Ga2Al2PAs3 [P3m1], Te substituting for As (next to 3 Al and 1 Ga), 16.7% Te | LDA (remark: doubtful) | computed maximum gap around the Fermi energy: 0.369 eV
CoCu2 [I4/mmm], (001) surface plane, d_slab = 16.8 Å | PBE | electronic density of states near the Fermi level (within about 0.2 eV): 0.862 states/eV per atom | spin polarization P close to the Fermi level: -62.09 % | largest local spin magnetic moment μ_spin: 1.668 μ_B
WMoO6 [P2_1] | HSE03 | computed bandgap energy: 2.2 eV
BAl2P2As [Imm2], (100) surface plane, d_slab = 7.3 Å | SCAN | electron affinity χ: 4.6 eV
C [Ia-3], Ga substituting for C, 1 in 32 | PBEsol | unit-cell parameter a: 4.535 Å | average of the 4 shortest interatomic distances from the doping site: 1.869 Å | relative variation of the volume per atom: 5.644 %
tetragonal WSi2 [I4/mmm], (110) surface plane, d_slab = 6.8 Å | PBEsol | ⟨dNN⟩: 2.531 Å | film thickness t from the outermost nuclear positions: 4.632 Å | minimum nearest-neighbour distance: 2.501 Å
Pt2Cd3InZn2 [I4mm] | PBEsol | electronic density of states near the Fermi level (within about 0.4 eV): 0.297 states/eV per atom | excess enthalpy over a mechanical mixture of P4/mmm PtCd2Zn and P4/mmm PtIn2Zn: -30.96 meV per atom
Cd3S2Te [C2/m] | PBEsol | formation enthalpy: -0.4 eV per atom